Computed values

According to DFT-r2SCAN, TaIrCo6 in P4/mmm, tetragonal has a density of states within about 0.4 eV of the Fermi energy of 0.858 states/eV per atom, a spin polarization ratio near the Fermi energy of -53.01 % and a largest on-site spin moment of 1.854 μ_B.
According to AM05, Fe5PtPd2Ni2 in P4mm, tetragonal has a density of states within about 0.4 eV of the Fermi energy of 0.835 states/eV per atom, a spin polarization ratio near the Fermi energy of -52.34 % and a largest on-site spin moment of 2.854 μ_B.
According to optB88-vdW, a Mg-on-Ag substitution in TiAg2Al9 in P4/mmm, tetragonal (1/8 substitution) has a density of states within about 0.4 eV of the Fermi energy of 0.406 states/eV per atom.
At the DFT-HSE06 level, Pt4Pd3Al in C2/m, monoclinic shows a density of states within about 0.4 eV of the Fermi energy of 0.721 states/eV per atom.
According to BEEF-vdW, HfNb5Mn4Ru2 in I4mm, tetragonal (dopants close together) has a density of states within about 0.4 eV of the Fermi energy of 0.614 states/eV per atom.
According to optB88-vdW, a neutral Pd-on-Ag antisite in V2PdAgS4 in P-3m1 (32-atom cell) has a density of states within about 0.4 eV of the Fermi energy of 0.503 states/eV per atom.
At the DFT-PBEsol level, Ta2NbW2Mo2 in Amm2, orthorhombic shows a density of states within about 0.4 eV of the Fermi energy of 0.618 states/eV per atom, a Voigt–Reuss–Hill shear modulus of 100.8 GPa, a Young's modulus (Voigt–Reuss–Hill average) of 267.1 GPa, a highest Γ-point phonon frequency of the simulation cell of 261.6 cm^-1, a mixing energy relative to Ta3W2Mo2 and Nb3W2Mo2 in the Fmmm structure of 0.287 meV/atom and an isotropic Poisson ratio (VRH) of 0.325.
At the DFT-PBEsol level, a Hg-on-Zn substitution (site 2 of 2) in La4Zn3Si5 in P-6m2, hexagonal (1/9 substitution) shows a density of states within about 0.4 eV of the Fermi energy of 0.472 states/eV per atom.
According to rVV10, ZrSnSe4 in P-1, triclinic (remark: doubtful: it relaxed to a cell whose proportions differ from the given one's by over 8%) has a density of states within about 0.4 eV of the Fermi energy of 0.403 states/eV per atom, a Voigt–Reuss–Hill shear modulus of 12.44 GPa, a Young's modulus (Voigt–Reuss–Hill average) of 33.25 GPa and an isotropic Poisson ratio (VRH) of 0.336.
At the DFT-HSE06 level, a neutral Ir vacancy in Sc4IrNiCu2 in R-3m (32-atom cell) shows a density of states within about 0.4 eV of the Fermi energy of 0.521 states/eV per atom.
At the DFT (LDA) level, V6Ga2C in I4/mmm, tetragonal (remark: doubtful: the average over energy may be far from the value at the Fermi level itself, and can even change the other way) shows a density of states within about 0.4 eV of the Fermi energy of 0.792 states/eV per atom.
At the HISS level, Zr2TiSe3Te3 in P3m1, trigonal (remark: doubtful: the average over energy may be far from the value at the Fermi level itself, and can even change the other way) shows a density of states within about 0.4 eV of the Fermi energy of 0.141 states/eV per atom.
At the SG4 level, Ba3Zn2Sn2 in C2/m, monoclinic shows a density of states within about 0.4 eV of the Fermi energy of 0.685 states/eV per atom.
At the DFT-PBEsol level, Ag2SbTe2Se in Cmc2_1, orthorhombic shows a density of states within about 0.4 eV of the Fermi energy of 0.599 states/eV per atom, a Voigt–Reuss–Hill shear modulus of 4.15 GPa, a Young's modulus (Voigt–Reuss–Hill average) of 11.49 GPa, an isotropic Poisson ratio (VRH) of 0.383, a longitudinal wave velocity of the polycrystalline aggregate of 1.842 km s⁻¹ and a transverse elastic wave velocity in the polycrystal of 0.801 km s⁻¹.
At the MS-PBEl level, CrRh5 in Cm, monoclinic shows a density of states within about 0.4 eV of the Fermi energy of 1.159 states/eV per atom.
According to mBEEF, a neutral Nb vacancy defect in Ti2NbPd in P4/mmm, tetragonal (calculated in a cell of 32 atoms) has a density of states within about 0.4 eV of the Fermi energy of 1.064 states/eV per atom.
According to DFT-r2SCAN, a Mn-on-Cr substitution (site 2 of 3) in Cr3WMo2C6 in P3m1, trigonal (8.33% Mn doping) has a density of states within about 0.4 eV of the Fermi energy of 0.269 states/eV per atom.
At the DFT-r2SCAN level, Re substituting for Mn in MnFeCo2Ni4 in C2/m (1 in 4) shows a density of states within about 0.4 eV of the Fermi energy of 0.693 states/eV per atom, a spin polarization ratio near the Fermi energy of -36.29 %, a cell spin magnetic moment of 44.78 μ_B and a largest on-site spin moment of 3.464 μ_B.
At the DFT-HSE06 level, Sc6Te5BrS6 in P-1, triclinic (long dopant–dopant distance) shows a density of states within about 0.4 eV of the Fermi energy of 0.206 states/eV per atom.
At the DFT-r2SCAN level, a neutral interstitial C atom in Mo2Cr3Fe in R-3m, rhombohedral (calculated in a cell of 24 atoms) shows a density of states within about 0.4 eV of the Fermi energy of 1.044 states/eV per atom.
At the TM level, an Ag-on-In substitution in SrMg2PtIn in I4mm, tetragonal (1/5 substitution) shows a density of states within about 0.4 eV of the Fermi energy of 0.513 states/eV per atom.
According to rVV10, an In-on-Pt substitution in VPt2Se6 in P-31m, trigonal (16.7% In doping) has a density of states within about 0.4 eV of the Fermi energy of 0.549 states/eV per atom, a spin polarization ratio near the Fermi energy of 51.75 %, a cell spin magnetic moment of 3.763 μ_B and a largest on-site spin moment of 1.387 μ_B.
At the vdW-DF level, CaScZn4 in F-43m, cubic shows a density of states within about 0.4 eV of the Fermi energy of 0.551 states/eV per atom.
According to DFT-r2SCAN, a Fe-on-Zr substitution (8-fold site) in Mn5Si3-type Zr5Si3 in P6_3/mcm, hexagonal (1/20 substitution) has a density of states within about 0.4 eV of the Fermi energy of 0.490 states/eV per atom, a spin polarization ratio near the Fermi energy of -1.19 %, a cell spin magnetic moment of 3.618 μ_B and a largest on-site spin moment of 2.872 μ_B.
At the DFT-r2SCAN level, a Bi-on-Ti substitution in Ti3Cu3O in Fd-3m, cubic (1/12 substitution) shows a density of states within about 0.4 eV of the Fermi energy of 0.776 states/eV per atom.
According to DFT-PBEsol, ZrRhAl2 in P4/mmm, tetragonal has a density of states within about 0.4 eV of the Fermi energy of 0.559 states/eV per atom.
At the DFT-r2SCAN level, a neutral interstitial H atom in BaSbAs2 in C2/m, monoclinic (calculated in a cell of 32 atoms) shows a density of states within about 0.4 eV of the Fermi energy of 0.235 states/eV per atom.
At the vdW-DF-C09 level, Ge2SSe in P3m1, trigonal shows a density of states within about 0.4 eV of the Fermi energy of 0.055 states/eV per atom.
According to DFT-r2SCAN, a neutral Cu vacancy defect in Ti2MoCu in Fm-3m, cubic (calculated in a cell of 32 atoms) has a density of states within about 0.4 eV of the Fermi energy of 0.764 states/eV per atom.
According to DFT (LDA), a neutral Ge vacancy defect (site 1 of 4) in ScMn6GaGe5 in P-6m2, hexagonal (calculated in a cell of 39 atoms) has a density of states within about 0.4 eV of the Fermi energy of 0.861 states/eV per atom, a spin polarization ratio near the Fermi energy of 21.94 % and a largest on-site spin moment of 1.979 μ_B.
At the DFT (LDA) level, FeAl6 in Cmcm, orthorhombic shows a density of states within about 0.4 eV of the Fermi energy of 0.342 states/eV per atom.
At the DFT (LDA) level, a neutral Ge antisite on the Ca site (8-fold site) in Ca4Ag3Ge in R-3m, rhombohedral (calculated in a cell of 32 atoms) shows a density of states within about 0.4 eV of the Fermi energy of 0.423 states/eV per atom.